{"formula": "orthorhombic CdHg2S2Se", "sg": "Cmc21", "case": "(0 1 0) facet, slab thickness = 10.9 Å", "xc": "r²SCAN+SOC", "remark": "doubtful: it includes the strain energy of another functional's geometry", "γ_surf [J/m²]": 0.24}
{"formula": "LaCrOSe2", "sg": "C2/m", "case": "(010) surface, 5.8 Å film", "xc": "HSE06 hybrid DFT", "remark": "doubtful: it includes the strain energy of another functional's geometry", "γ_surf [J/m²]": 0.86}
{"formula": "kesterite Cu2ZnGeTe4", "case": "Al_Ge, substitution level 1/5", "xc": "vdW-DF3-opt1", "remark": "doubtful: it includes the strain energy of another functional's geometry", "substitutional energy [eV]": -1.09}
{"formula": "monoclinic Cu2GeSSe2", "sg": "Cm", "case": "Sb_Ge, substitution level 1/5", "xc": "DFT (PBEsol)", "N(E) within ~0.4 eV of E_F [states/eV per atom]": 0.279}
{"formula": "Sc4HfTiO10", "sg": "Cm", "case": "Hg substituting for Sc (site 1 of 4), 1 in 12", "xc": "DD-r²SCANH", "calculated widest band gap in the vicinity of the Fermi level [eV]": 3.221, "calculated energy gap between occupied and unoccupied states [eV]": 2.251, "total spin moment m_s of the cell [μB]": 1, "largest local spin magnetic moment μ_spin [μB]": 0.393}
{"formula": "AlB2-type niobium diboride", "xc": "r²SCAN-L", "N(E) within ~0.4 eV of E_F [states/eV per atom]": 0.343}
{"formula": "cubic magnesium yttrium nitride MgY3N", "sg": "Pm-3m", "case": "V_Mg⁰, supercell size: 40 atoms, reference: pure elements", "xc": "optB88-vdW", "remark": "doubtful: it includes the strain energy of another functional's geometry", "ΔE_f [eV]": 2.27}
{"formula": "HfCrAl6", "sg": "P4/mmm", "case": "neutral Cr-on-Hf antisite, 32-atom cell", "xc": "r²SCAN+rVV10", "N(E) within ~0.4 eV of E_F [states/eV per atom]": 0.348, "DOS spin polarization near E_F [%]": -12.47, "total spin moment m_s of the cell [μB]": 11.19, "largest local spin magnetic moment μ_spin [μB]": 2.818}